DFT results

- reaction Co(tmeda)Cl2(g) + 2/7 (CH3)2NNH2(g) → Co(s) + 6/7 tmeda(g) + 1/7 CH3N(CH3)CHCHN(CH3)CH3(g) + 4/7 HCN(g) + 2 HCl(g), tmeda: tetramethylethylenediamine: r2SCAN+rVV10//rev-vdW-DF2 (remark: this method missed its lab check, putting depositions too far uphill) electronic reaction energy 2.63 eV, reaction free energy with each gas at 1 bar (200 °C) 0.75 eV, reaction free energy with each gas at 1 bar (300 °C) 0.43 eV, reaction free energy with each gas at 1 bar (400 °C) 0.10 eV
- reaction Ni(CH2CHCH2)Cp(g) + 4 N2H4(g) → Ni(s) + 8 HCN(g) + 9 H2(g): rev-vdW-DF2 (remark: this method missed its lab check, putting depositions too far uphill) electronic reaction energy 8.29 eV, reaction free energy with each gas at 1 bar (200 °C) -2.09 eV, reaction free energy with each gas at 1 bar (300 °C) -3.75 eV, reaction free energy with each gas at 1 bar (400 °C) -5.44 eV